We ran r²SCAN on Ce3NiSi3 in Imm2 and found that its average Bader volume of Ce is 22.7 Å³, its average Bader volume of Ni is 17.1 Å³ and its average Bader volume of Si is 23.0 Å³.
When Cu₂InLu₂ in P4/mbm, #127 is calculated with r²SCAN, the average Bader volume of Lu is 15.5 Å³, the average Bader volume of Cu is 20.1 Å³ and the average Bader volume of In is 27.1 Å³.
When BiGa in Fm-3m, #225 is calculated with r²SCAN+rVV10, the average Bader volume of Ga is 20.3 Å³ and the average Bader volume of Bi is 31.0 Å³.
We ran r²SCAN on La3IrAg2 in Cmmm and found that its average Bader volume of La is 23.0 Å³, its average Bader volume of Ir is 29.6 Å³ and its average Bader volume of Ag is 28.5 Å³.